oxygen vacancy in amorphous indium–gallium–zinc oxide (In:Ga:Zn atomic ratio 1:3:6), 154-atom sample no. 2; DD-PBE0 + transition-state theory with r2SCAN prefactors (remark: a learned potential made the glass; not checked against measurements; corrected for the glass's own relaxation); base-10 logarithm of the defect diffusivity in cm²/s at 100 °C in the +2 charge state: -26.2; base-10 logarithm of the defect diffusivity in cm²/s at 200 °C in the +2 charge state: -20.6; base-10 logarithm of the defect diffusivity in cm²/s at 300 °C in the +2 charge state: -17.1; base-10 logarithm of the defect diffusivity in cm²/s at 400 °C in the +2 charge state: -14.6
pair of neutral Mo and La atoms in vacuum, lowest electronic state found; scalar-relativistic r2SCAN; ε_HOMO(R = 1.4 Å): -4.12 eV; ε_HOMO(R = 1.5 Å): -3.42 eV; ε_HOMO(R = 1.6 Å): -2.93 eV; ε_HOMO(R = 1.8 Å): -2.36 eV; ε_HOMO(R = 2 Å): -3.10 eV; ε_HOMO(R = 2.2 Å): -3.33 eV
amorphous In-Ga mixed oxide with a molar In-to-Ga ratio of 1:2, Ga atom (bonded to 5 O; 3.72 Å from the defect) at an O vacancy holding two H (charge +2; as one H on metal and a hydroxyl; the missing O was bonded to 1 In and 2 Ga; nearest metals Ga at 1.8 Å, In at 2.1 Å, Ga at 2.2 Å, In at 3.3 Å and Ga at 3.6 Å); r2SCAN (remark: such values missed their lab check; a learned potential made the glass; the structure isn't a minimum in HSE06); C_Q(⁷¹Ga): 10.9 MHz; η (EFG): 0.70
H(ads) on tetragonal MoSi2(112) with Si termination and 8.1 Cl(ads) per nm² already present, 1.24 nm² cell; optB88-vdW//rev-vdW-DF2 (remark: the same calculation in rev-vdW-DF2 missed its lab check on clean surfaces; the surface itself rearranges; the layer has a lower arrangement that the search missed; may include a further rebuilding of the surface); E_form (ref. H2(g)): -0.14 eV; weakening of adsorption relative to the clean surface (positive if weaker): 0.39 eV
gaseous W(OH)2⁺, quartet, cation of: dihydroxotungsten; ωB97X-D3(BJ); q_Hirshfeld(W): 0.94 e; partial charge per OH ligand by Hirshfeld partitioning: 0.03 e; spin population (Hirshfeld) of the tungsten atom: 3.00; spin population on each coordinated hydroxide from Hirshfeld analysis: 0.00
gaseous CpH; PBE0-D3(BJ); molecular dipole moment: 0.50 D; E_HOMO: -6.36 eV; calculated ΔE_HOMO-LUMO: 5.82 eV; zero-point vibration energy: 243.7 kJ mol⁻¹; molar entropy in the standard state at 298 K: 273 J/(mol K)
hydrogen-occupied oxygen vacancy (one H) in a-In-Ga-Zn-O, metal atomic ratio In:Ga:Zn = 10:1:1, mean over sites; HSE06 (relaxed in HSE06) + transition-state theory with r2SCAN prefactors (remark: a learned potential made the glass; not checked against measurements; in r2SCAN it would probably ionise first at some sites); lg(k/s⁻¹) at 100 °C of the lowest-barrier reaction turning metal-bound H into hydroxyl, q = +1: -0.7; lg(k/s⁻¹) at 250 °C of the lowest-barrier reaction turning metal-bound H into hydroxyl, q = +1: 3.2; lg(k/s⁻¹) at 400 °C of the lowest-barrier reaction turning metal-bound H into hydroxyl, q = +1: 5.5
In-substituted m-phase HfO2 (P21/c) with an In cation fraction of 6.25% and a compensating O-vacancy fraction of 1.56%, stress-free, one quasi-random Hf30In2O63 cell; LDA (remark: not checked against measurements); energy referenced to the polar Pca21 structure: -46.2 meV per formula unit
bare monoclinic HfO2(-111), ordered monolayer of the phosphonic acid C10H6F17O3P (R-PO(OH)2 → RPO3H* + H*, R = 1H,1H,2H,2H-perfluorodecyl, H* on a surface anion), 3.44 molecules per nm², 3 per cell; BEEF-vdW on rev-vdW-DF2 geometries (remark: not checked against measurements); average reaction energy per adsorbate (uncoated surface and gas as reference, negative = favourable): -3.31 eV
gas-phase dissociative ionization e⁻ + SiH3(dmp) → SiH2(dmp) + H⁺ + 2 e⁻, dmp: 3-dimethylaminopropyl; CCSD(T)//ωB97X-D3(BJ) (remark: not checked against measurements); thermodynamic energy threshold E_thr at 0 K: 17.45 eV
the gas-phase dissociation InF2(NH2) → InF2 + NH2; ωB97M-V//ωB97X-D3(BJ) (remark: not checked against measurements); D_0: 2.90 eV
an adatom of N on free-standing monolayer h-BN; r2SCAN+rVV10; equilibrium charge state at midgap: -1 e
gas-phase dissociative ionization e⁻ + NbO(OMe)3 → Nb(OMe)3 + O⁺ + 2 e⁻; r2SCAN-D4//ωB97X-D3(BJ) (remark: not checked against measurements); thermodynamic energy threshold E_thr at 0 K: 21.71 eV
aqueous half-reaction [Sn(H2O)6]⁴⁺ + 2 e⁻ ⇌ [Sn(H2O)5]²⁺ + H2O; PBE0-D3(BJ)/SMD//B3LYP-D4 with 12 explicit outer waters (remark: the method's mean absolute error on like measurements is 0.19 V); standard redox potential (vs. SHE): 0.57 V
amorphous SiO2 with a methylated surface, used as a model of SiOCH, having 2.8 Si-CH3 and 1.4 OH per square nanometer, reaction O-H* + HfCp(OMe)3 → O-Hf(C5H5)(OMe)2* + MeOH (HfCp(OMe)3 = (cyclopentadienyl)trimethoxohafnium), 1.45 nm² cell, gas at 10 Pa; transition-state theory on r2SCAN+rVV10 (remark: not checked against measurements; one patch of a glass that a learned potential made; the slab may have a lower form); Arrhenius-form activation energy for release of the gaseous product from the surface at 250 °C: 0.49 eV; log₁₀ of the Arrhenius prefactor for desorption of the gaseous reaction product, in s⁻¹, at 250 °C: 17.0; log10[k_des(product) (s⁻¹)] at 250 °C: 12.3
the aqueous conversion of [Al(C6H6O7)(H2O)3]⁺ (octahedral, singlet, ligand bound by 1 alcohol OH and 2 carboxyl O, protonated at carboxyl O and coordinated alcohol O) to [Al(C6H7O7)(OH)(H2O)4]⁺ (octahedral, singlet, ligand bound by 1 carboxyl O, protonated at alcohol O and carboxyl O ×2), balanced by liquid water; ligand, in any protonation state: citrate; ωB97M-V/SMD//B3LYP-D4 with 12 explicit outer waters and a learned potential's vibrations (remark: not checked against measurements; unsure by about 10 kJ/mol); standard Gibbs free energy change at 25 °C: 39.0 kJ mol⁻¹
Ge dangling bond (backed by three Si) with added H near the interface of SiO2 on relaxed Si0.75Ge0.25(001), 0.6 Å into the Si0.75Ge0.25 from interface 2; r2SCAN (remark: one site in one model; a lower structure may be missing; the same calculation in HSE06 missed its lab check); binding energy E_b referenced to an isolated H atom, positive for a bound state, with the defect charge unchanged at 0: 3.32 eV; H binding energy E_b (free-atom reference, E_F at the Si0.75Ge0.25 VBM, positive = bound): 3.32 eV; energy cost of removing the bound H as a free atom with E_F at mid-gap of Si0.75Ge0.25: 3.05 eV; binding energy relative to an isolated H atom with the Fermi level at the conduction band minimum of Si0.75Ge0.25 (positive = bound): 2.72 eV
uncovered (0001) face of ruthenium, C atom (bonded to 2 H and C, and to 2 Ru of the surface; one of 2 alike) of intact adsorbed C2H4, coverage 0.99 per nm²; PBEsol ΔSCF on r2SCAN+rVV10 geometries; C 1s core-level binding energy (CLBE, Fermi-level reference, aligned to one measured peak): 284.40 eV
oxygen vacancy in amorphous indium–gallium–zinc oxide (In:Ga:Zn atomic ratio 1:1:4), mean over sites, Fermi level at the conduction band minimum, against ½O2; HSE06 (remark: a learned potential made the glass; not checked against measurements; some of its traps are shallow in r2SCAN, and may ionise in a larger cell); formation energy of the defect in the 0 charge state: 3.53 eV
vacuum-separated ZrO2 (010) slab containing 6 cation planes and constructed from the antipolar orthorhombic structure (space group Pbca), indexed on a 10.1 × 5.3 × 5.1 Å cell, with 2 H2O taken up on each face per 51 Å² cell; r2SCAN+rVV10 (remark: not checked against measurements); surface stress f along the 5.08 Å cell axis (f > 0 for tension): -0.43 N/m; surface stress τ transverse to the 5.08 Å unit-cell edge (τ > 0 tensile): -1.85 N/m; absolute off-diagonal component of the surface stress tensor, with one axis along the 5.08 Å cell edge: 0.21 N/m
molybdenite (MoS2) (P6_3/mmc), silver incorporated on the molybdenum sublattice (Ag(Mo)); r2SCAN+rVV10 with HSE06 band edges (remark: a further charge may be stable; a charge may not be stable); highest stable defect charge state: 1 e
bare NiSi(010), in the setting Pnma, whose b is the shortest axis, surface Ni atom (bonded to H and 4 Si, and to Si of the adsorbate; 0.2 Å above the adsorbate-free surface's top heavy atom) beside intact adsorbed SiH2(NMe2)2, coverage 0.89 per nm²; r2SCAN+rVV10 (remark: the thin slab distorts; the surface is metastable, as it has a lower form); Ni–H bond length: 1.60 Å; length of the shortest nickel–silicon bond: 2.24 Å; longest Ni–Si bond: 2.39 Å; Ni–Si bond length to the adsorbate: 2.22 Å
elementary step CCCCC* → CCCC* + C* on the Si termination of MnP-type RhSi(011) in the b < a < c cell setting; rev-vdW-DF2 (remark: not checked against measurements); Δ_rE for separately adsorbed species: 0.89 eV
aqueous reaction CH3C(O)OOH + H14F2Si10 (SMILES F[Si]1(F)[SiH]2[SiH2][SiH]3[SiH2][SiH]([SiH2]2)[SiH2][SiH]1[SiH2]3) → CH3COOH + H14F2OSi10 (SMILES F[Si]1(F)O[SiH]2[SiH2][SiH]3[SiH2][SiH]([SiH2]2)[SiH2][SiH]1[SiH2]3), undissociated molecules at 1 mol/L in pure water, no explicit solvent; DLPNO-CCSD(T)/CBS//B3LYP-D4 plus ωB97M-V/SMD solvation (remark: checked against only a few measurements); Gibbs free energy of reaction at 25 °C: -526.9 kJ mol⁻¹
Ni (Fm-3m), in shear on (111) along [11-2], other stresses relaxed; PBEsol; relative change in shear-plane spacing at 1.4% shear strain: 0.0 %; relative change in shear-plane spacing at 3.5% shear strain: 0.1 %; relative change in shear-plane spacing at 7% shear strain: 0.3 %; relative change in shear-plane spacing at 10.5% shear strain: 0.6 %; relative change in shear-plane spacing at 12.2% shear strain: 0.8 %; relative change in shear-plane spacing at 14% shear strain: 1.0 %
+2 charged peroxide defect (self-trapped holes) in amorphous In2O3, on atoms within a few Å of an O site at the top of the valence band, originally bonded to In at 2.09 Å, In at 2.15 Å, In at 2.25 Å, Fermi level at the conduction band minimum, against the perfect film; HSE06 (remark: a learned potential made the glass; not checked against measurements, and a related check on crystals missed; one site in one model); formation energy of the defect in the +2 charge state: 2.08 eV
a-Al2O3 with a surface OH coverage of 7.2 per nm², reaction [C2H3O2]* + AlMe2(OiPr) → Me* + [C2H3O2]AlMe(OiPr)* (AlMe2(OiPr) = isopropoxodimethylaluminium) at a full inhibitor layer of acetic acid (bound by AcOH + OH* → C2H3O2* + H2O; 5.4 per nm²), less one molecule per cell,, 1.11 nm² cell; HSE06-D3(BJ)//r2SCAN+rVV10 (remark: not checked against measurements; one patch of a glass that a learned potential made; the reference layer relaxed to a lower form; the slab has a lower form); ΔE_rxn (separated reactants → adsorbed products): -0.37 eV
diamond cubic Si (Fd-3m), Au on Si's site next to B on Si's site, charge 0, Cs but nearly C3v symmetry; PBEsol at r2SCAN's lattice (remark: the ground state's spin is unsure; another spin is lower in r2SCAN); average B–Si bond length (3 bonds of the defect B, 64-site supercell, single k-point): 2.047 Å
I2 stacking fault on (0001) in a random wurtzite Zn0.833Mg0.167O alloy, without segregation; r2SCAN; rigid-body expansion along the fault-plane normal: 0.035 Å
gaseous CF2=CH, name: 2,2-difluorovinyl radical; B2GP-PLYP-D3(BJ)//ωB97X-D3(BJ) (remark: not checked against measurements); vertical IE: 10.65 eV; EA (vertical): 1.23 eV; anion VDE: 2.55 eV
the aqueous cleavage of the Si-O bond of Si(NH2)2(OH)-OSiH3 (a cluster model of silicon oxynitride) by HF2⁻, 3 further explicit waters, etchant at 1 mol/L, associative path; ωB97M-V/SMD//B3LYP-D4 (remark: this method missed its lab check); Gibbs energy of the third reaction intermediate (adduct) minus the summed Gibbs energies of the individual reactants at 25 °C: -40.3 kJ mol⁻¹; ΔG(TS4) vs. separated reactants (Si–O cleavage, 25 °C): 31.9 kJ mol⁻¹; G_rel of the product complex (25 °C, reference: infinitely separated reactants): -24.5 kJ mol⁻¹
CF3 adsorbed on Si0.5Ge0.5(100)-(2×1), with one H on each dimer atom, coverage 0.82 per nm², intact; r2SCAN+rVV10 (remark: one random arrangement of the alloy; at best metastable, as a reacted form is lower in r2SCAN+rVV10; a bond of the surface opens); shortest bond from adsorbate C to surface Si: 1.95 Å; largest C-F bond length change, adsorbed minus free molecule: 0.041 Å